We ran r2SCAN+U on Mg8MnMo15O32 in #2 and found that its maximum local magnetic moment is 3.50 μB, its Js is 0.00 T and its magnetic energy difference ΔE = E_other − EFM (lowest-energy other order) is -198 meV per magnetic atom.

We ran r²SCAN on Be7Pd8Zn in #221 and found that its computed bandgap energy is 0.00 eV.

When Cu2MgSSe3Si in #31 is calculated with r2SCAN+rVV10, the E_f is -0.68 eV atom⁻¹.

When O48Si15Ti8Zr in #1 is calculated with r2SCANh, the total magnetic moment per atom is 0.00 μB/atom.

We ran r2SCAN, against HSE06's band edges on the H(i) defect in LiO3W in #2 and found that its donor ionisation energy (EC − ED) is 0.89 eV, its min(ET − EV, EC − ET) for the deepest defect level is 0.89 eV and its formation energy of H_i⁺ at the VBM is -0.26 eV.

When Rb13Ag2P5 in Cmcm is calculated with r2SCAN+rVV10, the total magnetic moment per atom is 0.00 μB/atom.

We ran r²SCAN on Pt8Sb in #164 and found that its E_f is -0.08 eV atom⁻¹.

When O5Sc2Ti in #14 is calculated with r²SCAN, the density is 3.61 g/cm³, the energy relative to the most stable decomposition products is -22 meV atom⁻¹ and the cohesive energy per atom is 7.05 eV atom⁻¹.

We ran r2SCANh on AgAl7In7O24Sc in #156 and found that its computed bandgap energy is 1.67 eV.

When the (001) surface of La3Ta3N8 in P21/c is calculated with r²SCAN (remark: may be polar), the surface energy γ is 2.47 J/m2.

When Nd7B8C8Te2SeS2 in P1 is calculated with r2SCAN+rVV10, the elongation of the Wulff shape is 1, the flatness of the equilibrium crystal habit is 4.39, the dominant facet family's share of the equilibrium crystal shape (ECS) area is 63 %, the area-averaged γ of the equilibrium crystal shape (ECS) is 0.69 J/m2, the formation energy ΔEf for a 5 nm crystallite is -0.831 eV atom⁻¹ and the sphericity of the Wulff shape is 0.65.

When Be2MgO8P2(01-12) in #165 is calculated with r²SCAN, the ionization potential is 7.77 eV.

When Ni4Mn4Ti7TaO24 in R3 is calculated with r²SCAN, the B0 is 183 GPa.

When AgIn2Th4Zr(001) in #140 is calculated with r²SCAN, the electron work function is 3.48 eV.

We ran r²SCAN on AlTaN2 in P63/mmc and found that its elastic shear modulus is 252 GPa and its tensile modulus is 598 GPa.

We ran r2SCAN+rVV10 on Cs2F in P63/mmc and found that its density is 3.42 g/cm³, its energy relative to the most stable decomposition products is 143 meV atom⁻¹, its cohesive energy per atom is 2.62 eV atom⁻¹ and its density of states at the Fermi energy is 0.41 per eV per atom.